[transition-state theory on ωB97M-V//r²SCAN+rVV10] methylated amorphous SiO2 (a model of SiOCH), with 2.8 Si-CH3 and 1.4 OH per nm², carrying the product of O-H* + Ru(dmbd)(CO)3 → O-Ru(CO)3(dmbd·H)*, reaction Ru(CO)3(dmbd·H)* + H2 → RuH(CO)3* + dmbd·H2, 1.45 nm² cell, gas at 10 Pa (remark: not checked against measurements; a higher saddle may lie on the way; one patch of a glass that a learned potential made; the slab may have a lower form): Ea(from adsorbed state, 250 °C) in the Arrhenius rate law = 1.04 eV, log10[k(250 °C)/s⁻¹] for the adsorbed precursor state reacting = 1.4, decadic logarithm of the reverse reaction rate constant, k in s⁻¹, at 250 °C = 3.5, log10 of the reaction probability per impingement at T = 250 °C = -11.3
[transition-state theory on optB88-vdW//r²SCAN+rVV10] β-Si3N4(0001) surface terminated with 6.0 OH nm⁻² and 6.0 NH nm⁻², reaction O-H* + Ru(EtCp)2 → O-Ru(EtCp)* + EtCpH (Ru(EtCp)2 = bis(ethylcyclopentadienyl)ruthenium) at a full inhibitor layer of (dimethylamino)trimethylsilane (bound by SiMe3(NMe2) + H* → SiC3H9* + C2H7N; 2.0 per nm²), less one molecule per cell,, 1.50 nm² surface unit cell, gas-phase pressure of 10 Pa (remark: not checked against measurements; from a constrained structure, not a true saddle; the slab has a lower form; with estimated vibrations): Ea(from adsorbed state, 250 °C) in the Arrhenius rate law = 1.22 eV, log10[k(250 °C)/s⁻¹] for the adsorbed precursor state reacting = 1.4, decadic logarithm of the reverse reaction rate constant, k in s⁻¹, at 250 °C = 12.1, log10 of the reaction probability per impingement at T = 250 °C = -11.9